First-principles data

r2SCAN meta-GGA predicts that monoclinic WCoB (P21/m) has a real part of the dielectric constant at a wavelength of 633 nm of 6.2 and an imaginary part of the dielectric function at 633 nm of 34.
r2SCAN meta-GGA predicts that Hf2Rh5GaB2 (P4/mbm) has a real part of the dielectric constant at a wavelength of 633 nm of 5.8 and an imaginary part of the dielectric function at 633 nm of 20.
r2SCAN meta-GGA gives orthorhombic BaNi2Si (Pmmn) a real part of the dielectric constant at a wavelength of 633 nm of -1.3 and an imaginary part of the dielectric function at 633 nm of 16.
r2SCAN meta-GGA predicts that TiV2Rh9 (P4/mmm) has a real part of the dielectric constant at a wavelength of 633 nm of -2.8 and an imaginary part of the dielectric function at 633 nm of 65.
r2SCAN meta-GGA predicts that rhombohedral Mo6Co7 (R-3m) has a real part of the dielectric constant at a wavelength of 633 nm of -7.3 and an imaginary part of the dielectric function at 633 nm of 29.
r2SCAN meta-GGA predicts that rhombohedral LaPdAuIn (R3m) has a real part of the dielectric constant at a wavelength of 633 nm of -4.8 and an imaginary part of the dielectric function at 633 nm of 8.2.
r2SCAN meta-GGA gives rhombohedral CaPtAl4Ge2 (R-3m) a real part of the dielectric constant at a wavelength of 633 nm of 5.5 and an imaginary part of the dielectric function at 633 nm of 13.
r2SCAN meta-GGA gives orthorhombic TmPtSi (Pnma) a real part of the dielectric constant at a wavelength of 633 nm of 2.4 and an imaginary part of the dielectric function at 633 nm of 14.
r2SCAN meta-GGA predicts that Ru2TaIn (P4/mmm) has a real part of the dielectric constant at a wavelength of 633 nm of 22 and an imaginary part of the dielectric function at 633 nm of 22.
r2SCAN meta-GGA predicts that tetragonal ordered In0.8Ga0.2 (P4/nbm) has a real part of the dielectric constant at a wavelength of 633 nm of -34 and an imaginary part of the dielectric function at 633 nm of 23.
r2SCAN meta-GGA gives rhombohedral CaLa2Cu9 (R-3m) a real part of the dielectric constant at a wavelength of 633 nm of -12 and an imaginary part of the dielectric function at 633 nm of 16.
r2SCAN meta-GGA gives monoclinic Y3HfZr2N6 (C2/m) a real part of the dielectric constant at a wavelength of 633 nm of -4.6 and an imaginary part of the dielectric function at 633 nm of 1.2.
r2SCAN meta-GGA gives tetragonal BaGa4Ge3 (P4/mmm) a real part of the dielectric constant at a wavelength of 633 nm of -7.5 and an imaginary part of the dielectric function at 633 nm of 19.
r2SCAN meta-GGA gives Ag4Au2In (C2/m) a real part of the dielectric constant at a wavelength of 633 nm of -13 and an imaginary part of the dielectric function at 633 nm of 12.
r2SCAN meta-GGA gives Ca2Rh2Zn (Immm) a real part of the dielectric constant at a wavelength of 633 nm of -0.49 and an imaginary part of the dielectric function at 633 nm of 14.
r2SCAN meta-GGA predicts that trigonal La3InAl2 (P-3m1) has a real part of the dielectric constant at a wavelength of 633 nm of -3.4 and an imaginary part of the dielectric function at 633 nm of 20.
r2SCAN meta-GGA predicts that La5PdIn2 (Pbam) has a real part of the dielectric constant at a wavelength of 633 nm of -3.9 and an imaginary part of the dielectric function at 633 nm of 17.
r2SCAN+rVV10 gives monoclinic Au5Bi2Sb2 (C2/m) a real part of the dielectric constant at a wavelength of 633 nm of -17 and an imaginary part of the dielectric function at 633 nm of 24.
r2SCAN meta-GGA gives tetragonal Y2Ni3RuSi4 (P-4m2) a real part of the dielectric constant at a wavelength of 633 nm of -1.8 and an imaginary part of the dielectric function at 633 nm of 15.
r2SCAN meta-GGA predicts that tetragonal ZrVAl6 (P4/mmm) has a real part of the dielectric constant at a wavelength of 633 nm of 17 and an imaginary part of the dielectric function at 633 nm of 21.
r2SCAN meta-GGA predicts that monoclinic Sr2ZnAl2 (C2/m) has a real part of the dielectric constant at a wavelength of 633 nm of -3.4 and an imaginary part of the dielectric function at 633 nm of 16.
r2SCAN meta-GGA predicts that Ca5Pd2Bi (I4/mcm) has a real part of the dielectric constant at a wavelength of 633 nm of 0.40 and an imaginary part of the dielectric function at 633 nm of 10.
r2SCAN meta-GGA gives Li3Pd4Sb (I4/mmm) a real part of the dielectric constant at a wavelength of 633 nm of -5.3 and an imaginary part of the dielectric function at 633 nm of 14.
r2SCAN meta-GGA predicts that tetragonal Ru2TaGe (I4/mmm) has a real part of the dielectric constant at a wavelength of 633 nm of 23 and an imaginary part of the dielectric function at 633 nm of 20.
r2SCAN meta-GGA gives tetragonal Mg2Au2Al (P4/mbm) a real part of the dielectric constant at a wavelength of 633 nm of -23 and an imaginary part of the dielectric function at 633 nm of 11.
r2SCAN meta-GGA predicts that orthorhombic Y2PtAg (Pmc21) has a real part of the dielectric constant at a wavelength of 633 nm of -4.5 and an imaginary part of the dielectric function at 633 nm of 12.
r2SCAN meta-GGA predicts that La2Ni4Al3 (Cmce) has a real part of the dielectric constant at a wavelength of 633 nm of -0.71 and an imaginary part of the dielectric function at 633 nm of 22.
r2SCAN meta-GGA predicts that tetragonal Zr2Ni9Ga (P4/mmm) has a real part of the dielectric constant at a wavelength of 633 nm of -6.7 and an imaginary part of the dielectric function at 633 nm of 36.
r2SCAN meta-GGA predicts that trigonal Mg6Pd10Ag (P-31m) has a real part of the dielectric constant at a wavelength of 633 nm of -7.8 and an imaginary part of the dielectric function at 633 nm of 15.
r2SCAN+rVV10 predicts that AgCuIn2Se4 (I-42m) has a real part of the dielectric constant at a wavelength of 633 nm of 7.3 and an imaginary part of the dielectric function at 633 nm of 5.3.
r2SCAN meta-GGA predicts that tetragonal LaCoRuGe2 (I-4m2) has a real part of the dielectric constant at a wavelength of 633 nm of 3.3 and an imaginary part of the dielectric function at 633 nm of 16.
r2SCAN meta-GGA predicts that orthorhombic SrAg5Se4 (Immm) has a real part of the dielectric constant at a wavelength of 633 nm of 5.5 and an imaginary part of the dielectric function at 633 nm of 2.0.